First-principles data

InP4Y3 (space group Pm-3m, no. 221) by SevenNet-0 (machine-learned potential) → average volume per atom 22.9 A^3/atom